DFT results

Formula, Symmetry, System, Method, Remark, Result
LaY2Tl3Se6, C2/m, -, r2SCAN meta-GGA, -, atomic volume 30.2 A^3/atom
rhombohedral barium bismuthate, R-3, (11-20)-plane biaxial strain: +0.75%, r2SCAN+rVV10, -, avg. in-plane stress (+ = tension) 0.617 GPa
LaIrSiC, P4/nmm, -, HSE06 hybrid DFT, -, N(E) within ~0.2 eV of EF 0.108 states/eV per atom
N2IBrCl2, P-1, -, r2SCAN+D4, doubtful, reciprocal of the direction-averaged inverse hole effective mass 1.441 m₀